Calculated properties

According to DFT-r2SCAN, Mg4TaNbO9 (space group P3c1) has a conduction-band effective mass of 1.59 m_0.
According to DFT-HSE06, the (110) face of AgInSn3 (space group C2/m) (12.7 Å slab) has a D(E) averaged from about 0.2 eV below to about 0.2 eV above EF of 0.317 states/eV per atom.
According to r²SCAN+D4, the (110) face of KLiMgO2 (space group C2/m) (9.5 Å slab) has an ionisation energy of 3.76 eV.
According to vdW-DF2, the (100) face of LaPdSi (space group I41md) (8.5 Å slab) (remark: doubtful: it includes the strain energy of another functional's geometry) has a surface formation energy of 1.20 J m⁻².
Experimentally, undoped GaP (F-43m) has a band gap of 2.26 eV (approximate). At the DFT-r2SCAN level, B_{Ga} in GaP (1 out of 27) shows a theoretical widest band gap in the vicinity of the Fermi level of 1.709 eV and a theoretical energy gap between occupied and unoccupied states of 1.709 eV.
At the DFT-PBEsol level, the (010) face of Mo3CoNi2Si3 (space group Imm2) (4.0 Å slab) shows a D(E) averaged from about 0.2 eV below to about 0.2 eV above EF of 0.704 states/eV per atom.
According to MS-B86bl, neutral Ru_{Ag} (next to 8 Ag and 4 Ru) in VRuAg2 (space group P4/nmm) (32 atoms/cell) has a D(E) averaged from about 0.4 eV below to about 0.4 eV above EF of 0.580 states/eV per atom.
At the DFT (LDA) level, ThZrTiO6 (space group Cm) (remark: doubtful: it includes the strain energy of another functional's geometry) shows a ΔHf of -3.81 eV/atom.
At the SCAN+rVV10 level, Ca2HgI4 (space group R-3m) shows a conduction-band effective mass of 0.83 m_0.
At the DFT-HSE06 level, the (11-20) face of MgPbS2 (space group R-3m) (9.7 Å slab) shows an ionisation energy of 4.63 eV.
At the r²SCAN+D3(BJ)-ATM+SOC level, the (010) face of Cd3S2Te (space group Imm2) (19.3 Å slab) shows a theoretical lowest direct bandgap of 1.151 eV.
According to TASK, Mn_{Li} in KLi2As (space group Pmmn) (1 out of 32) has a total spin magnetic moment of the cell of 4 μ_B and a largest atomic spin magnetic moment of 4.012 μ_B.